Computed values

* Cu2Ti8O17 (P-1): r²SCAN+U magnetic moment 0.00 Bohr magnetons per atom
* Ta19Nb4PbBi (P4mm), (001) surface: DFT-r2SCAN surface energy 0.17 J m-2
* Mo2CoAl3 (P63/mmc): DFT-r2SCAN rigidity modulus 130 GPa, Young's modulus (Y) 318 GPa
* LuSI (Pmmn): DFT-HSE06 magnetic moment 0.00 Bohr magnetons per atom
* WV2Sc2N (P4/nmm): a learned potential, on a structure that the potential relaxed and DFT didn't volume after relaxation with a machine-learning interatomic potential instead of DFT 14.76 Å³/atom, MLIP formation energy (MLIP-relaxed structure, no DFT relaxation) -0.651 eV/atom, machine-learned force field energy above the hull of competing phases (MLFF-optimised geometry, not optimised by DFT) 89 meV atom⁻¹
* Ni5O8 (P4332): r²SCAN+U ρ 5.54 g/cm^3
* CsCl-type TcTi (111): DFT-r2SCAN workfunction 3.93 eV
* Zr2HfS6 (P-31m), neutral point defect V_S, S-rich conditions: r²SCAN+rVV10 ΔEf 3.75 eV
* NiCoSi2 (P21): DFT-r2SCAN ρ 6.71 g/cm^3, E_compound − E_competing phases 36 meV atom⁻¹, E_coh 5.12 eV/atom, electronic density of states at the Fermi level N(EF) 0.40 per eV per atom
* CdSc4HfAs6O24 (C2): DFT-r2SCAN formation enthalpy -2.29 eV/atom
* CoZrSi (Pnma): DFT-PBEsol bulk modulus B0 184 GPa
* Cs4NaBiNbO3 (Cmc21): r²SCAN+rVV10 largest local moment 0.02 Bohr magnetons, μ_0M_s 0.00 T, unsigned degree of spin polarisation at EF 0.00 %
* tri-α-PbO2-type zinc tantalate (100): DFT-r2SCAN surface energy 1.03 J m-2
* GaPtNi2 (Cmcm): DFT-r2SCAN rigidity modulus 64 GPa, Young's modulus (Y) 174 GPa
* AgK5O2S (P4/mmm): r²SCAN+rVV10 rigidity modulus 12 GPa, Young's modulus (Y) 33 GPa
* Al2Ca5 (112) (Ibam): DFT-r2SCAN workfunction 3.02 eV
* Zr2NiTe2 (R-3m): DFT-r2SCAN (remark: the magnetic order is undecided) magnetic moment 0.14 Bohr magnetons per atom
* Zr2CeN4 (Pnma): DFT-r2SCAN formation enthalpy -1.71 eV/atom
* CoIr2Te3I3 (P42/mmc): DFT-r2SCAN bulk modulus B0 39 GPa
* Hf2Sc2HgN3 (P63/mmc): DFT (LDA) mean atomic volume 13.3 Å³/atom
* VMn3N4 (Pm-3m): DFT-r2SCAN magnetic moment 0.24 Bohr magnetons per atom
* Zr5AuBa24O36 (P-1): r²SCAN0 mean atomic volume 18.1 Å³/atom
* RbPaAs2 (R-3m): DFT-r2SCAN magnetic moment 0.00 Bohr magnetons per atom
* Ti9N10 (Cmmm): DFT-r2SCAN mean atomic volume 9.8 Å³/atom